Cd3HgS3Se [Amm2] was studied in DFT-LDA (remark: doubtful: it includes the strain energy of another functional's geometry), where its heat of formation equals -0.53 eV per atom.

BaCaZnAg [Amm2] was studied in r2SCAN+SOC, where its heat of formation equals -0.22 eV per atom.

Within rSCAN, intermetallic TaMoW2 [Fm-3m] is found to have a heat of formation of -0.07 eV per atom.

intermetallic Hf3Cu2Zn [P4/mmm] was studied in AM05 (remark: doubtful: it includes the strain energy of another functional's geometry), where its heat of formation equals -0.12 eV per atom.

YSH [P6_3/mmc] was studied in DFT-LDA, where its heat of formation equals -1.77 eV per atom.

Within WC, intermetallic Ba4Pt [Pm-3m] is found to have a heat of formation of -0.36 eV per atom.

Within DFT-LDA, intermetallic CaPdAu4 [F-43m] is found to have a heat of formation of -0.38 eV per atom.

intermetallic SrHfPt2 [P4/mmm] was studied in DFT (PBEsol), where its heat of formation equals -0.88 eV per atom.

Within rVV10, the tin niobium telluride Sn2NbTe6 [C2/m] is found to have a heat of formation of -0.17 eV per atom.

InSbTe2 [P4/mmm] was studied in MS-B86bl (remark: doubtful), where its heat of formation equals -0.14 eV per atom.

Sr2ZnNAs [P21/m] was studied in r2SCAN+SOC (remark: doubtful: it includes the strain energy of another functional's geometry), where its heat of formation equals -1.00 eV per atom.

MgBeGe2As4 [I-4] was studied in DFT-LDA (remark: doubtful: it includes the strain energy of another functional's geometry), where its heat of formation equals -0.16 eV per atom.

ZnSiPAs [I212121] was studied in SCAN (remark: doubtful: it includes the strain energy of another functional's geometry), where its heat of formation equals -0.30 eV per atom.

Within rSCAN, LiAgCaPbBr6 [R3] (remark: doubtful: it includes the strain energy of another functional's geometry) is found to have a heat of formation of -1.54 eV per atom.

Within LAK, the hafnium zirconium tin arsenide HfZrSn2As2 [P4mm] is found to have a heat of formation of -0.37 eV per atom.

Within r2SCAN meta-GGA, intermetallic ZnSn5 [Cmmm] (remark: doubtful: it relaxed to a cell whose proportions differ from the given one's by over 8%) is found to have a heat of formation of 0.24 eV per atom.

Within PET-MAD-S 1.6+D3(BJ) (machine-learned potential), BaSiCl6 [Fm-3m] is found to have a heat of formation of -1.74 eV per atom.

aluminum monoselenide [Fm-3m] was studied in r2SCAN+D3(BJ), where its heat of formation equals -0.44 eV per atom.

Within r2SCAN+rVV10, Tl2SCl6 [Immm] (remark: doubtful: it includes the strain energy of another functional's geometry) is found to have a heat of formation of -0.76 eV per atom.

Within HSE06 hybrid DFT, the strontium platinum phosphide SrPtP [P-6m2] is found to have a heat of formation of -1.21 eV per atom.

the lanthanum scandium selenide LaScSe3 [Pnma] was studied in optB88-vdW (remark: doubtful: it includes the strain energy of another functional's geometry), where its heat of formation equals -1.98 eV per atom.

Within DFT (PBEsol), the lead mercury selenide Pb6HgSe7 [I4/mmm] is found to have a heat of formation of -0.46 eV per atom.

the hafnium molybdenum gallium carbide HfMoGaC [P-3m1] was studied in AM05, where its heat of formation equals -0.51 eV per atom.

Within DFT (PBEsol), the zinc tin sulfide Zn3SnS4 [P4/mmm] is found to have a heat of formation of -0.46 eV per atom.

intermetallic YRhPt [Imma] was studied in DFT-LDA (remark: doubtful: it includes the strain energy of another functional's geometry), where its heat of formation equals -0.93 eV per atom.

the cesium calcium telluride Cs2CaTe2 [Ibam] was studied in DFT (PBEsol), where its heat of formation equals -1.25 eV per atom.

BaSrGe4As4 [P2/m] was studied in rVV10, where its heat of formation equals -0.44 eV per atom.

Within rSCAN, WSi3C4 [Amm2] (remark: doubtful: it includes the strain energy of another functional's geometry) is found to have a heat of formation of 0.12 eV per atom.

intermetallic WCo3AlCu [I4/mmm] was studied in DFT (PBEsol), where its heat of formation equals -0.12 eV per atom.

Li3Lu2ScPt3Ge3 [Imm2] was studied in DFT-LDA (remark: doubtful: it includes the strain energy of another functional's geometry), where its heat of formation equals -0.92 eV per atom.

In4Al2NSb5 [Pm] was studied in r2SCAN meta-GGA, where its heat of formation equals -0.08 eV per atom.

Within r2SCAN meta-GGA, the strontium magnesium copper silicide SrMgCu2Si2 [P-3m1] is found to have a heat of formation of -0.31 eV per atom.